Computed values

compound	space group	case	functional	result
ZrSn₄Se₁₀	P-3m1	-	rVV10	calculated widest DOS gap near the Fermi level E_F 0.225 eV; calculated occupied-unoccupied gap 0.225 eV
BaCrP₂O₇	P-1	gold atom occupying a chromium lattice site (Au_Cr), 1/4 substitution	hybrid DFT (HSE06)	calculated widest DOS gap near the Fermi level E_F 2.747 eV; calculated occupied-unoccupied gap 2.747 eV; total spin magnetic moment of the cell 11 Bohr magnetons; highest spin magnetic moment among all atomic sites 3.376 Bohr magnetons
In₅Al₃As₈	Cm	zinc atom occupying an aluminum lattice site (Zn_Al) (site 2 of 3), 1/6 substitution	hybrid DFT (HSE06)	calculated widest DOS gap near the Fermi level E_F 1.006 eV; calculated occupied-unoccupied gap 0.000 eV
Y₂Sc₃InN₆	C2	neutral scandium-site vacancy (V_Sc) (site 3 of 3), 36 atoms per supercell	hybrid DFT (HSE06)	calculated widest DOS gap near the Fermi level E_F 2.100 eV; calculated occupied-unoccupied gap 0.000 eV